Computed values

* cubic MgNbFe<sub>2</sub> in Fm-3m: DFT-r2SCAN (remark: doubtful) elastic constant C11 80.25 GPa, elastic constant C12 107.8 GPa, elastic constant C44 60.45 GPa, highest zone-centre vibration of the computed cell 316.9 cm⁻¹
* rhombohedral PtZnO<sub>2</sub> in R-3m: DFT-r2SCAN density 10.63 g/cm³, mean distance to the nearest neighbour 1.962 Å, lattice constant a 2.935 Å, lattice constant c 18.37 Å, mean distance from Pt to its 2 nearest neighbours 1.939 Å